crystal; method; remark; result; measured
Fm-3m Pt(100) on Fm-3m BaS(100); r2SCAN+rVV10 with HSE06 band edges; this method failed a lab check: a barrier's change between two metals on one substrate; "Φ_Bn 1.19 eV; Φ_Bp 1.88 eV"; -
P6_3/mcm Y5Si3(10-10) on Pm-3m BaZrO3(100); r2SCAN+rVV10 with HSE06 band edges; this method failed a lab check: a barrier's change between two metals on one substrate; "Φ_Bn 0.363 eV; Φ_Bp 4.32 eV"; -
InAs(110) with a VN overlayer; r2SCAN with HSE06 band edges; "this method failed a lab check: a barrier's change between two contacts on one III–V crystal; this method failed a lab check: a barrier's change between two nitrides or other such compounds on Si or Ge"; "Φ_Bn -0.531 eV; Φ_Bp 0.780 eV"; -
P63/mcm Ti5Si3(10-10) on Ia-3 In2O3(110); r2SCAN+rVV10 with HSE06 band edges; this method failed a lab check: a barrier's change between two metals on one substrate; "Φ_Bn -0.538 eV; Φ_Bp 3.14 eV"; -
Pm-3m PrMg(100) on Fm-3m CaS(100); r2SCAN+rVV10 with HSE06 band edges; "this method failed a lab check: a barrier's change between two metals on one substrate; 4f levels left out"; "Φ_Bn 0.207 eV; Φ_Bp 3.19 eV"; -
Fm-3m Pt(100) on Pnma CaZrO3(010); r2SCAN+rVV10 with HSE06 band edges; this method failed a lab check: a barrier's change between two metals on one substrate; "Φ_Bn 3.10 eV; Φ_Bp 2.53 eV"; -
Sb on Si(001); r2SCAN with HSE06 band edges; -; "Φ_Bn 0.231 eV; Φ_Bp 0.888 eV"; Sb on Si: Schottky barrier for electrons 0.3 eV (100 to 200 K, n-type, polycrystalline contact, (111) and (100) faces, C-V), Schottky barrier for holes 0.6 eV ((111) face, p-type Si, core-level photoemission)
InAs(110) with a C49-TiSi2 overlayer; r2SCAN with HSE06 band edges; "this method failed a lab check: a barrier's change between two contacts on one III–V crystal; this method failed a lab check: a barrier's change between two nitrides or other such compounds on Si or Ge"; "Φ_Bn -0.381 eV; Φ_Bp 0.630 eV"; -
P6_3/mmc Hf(10-10) on Pmc2_1 AlGaN2(110) [wurtzite (10-10)], fit 2; r2SCAN+rVV10 with HSE06 band edges; this method failed a lab check: a barrier's change between two metals on one substrate; "Φ_Bn 1.79 eV; Φ_Bp 2.60 eV"; -
GaN/LaPO4 interface; r2SCAN with hybrid band edges; "a learned potential made the glass; this method failed a lab check: barrier for electrons"; conduction band offset (CBO, the insulator relative to the semiconductor) 3.29 eV; -
Cmcm ZrSi(010) on F-43m ZnS(100); r2SCAN+rVV10 with HSE06 band edges; this method failed a lab check: a barrier's change between two metals on one substrate; "Φ_Bn 1.97 eV; Φ_Bp 1.43 eV"; -
Fm-3m Ag(100) on P63mc BeO(11-20), fit 2; r2SCAN+rVV10 with HSE06 band edges; this method failed a lab check: a barrier's change between two metals on one substrate; "Φ_Bn 4.63 eV; Φ_Bp 4.97 eV"; -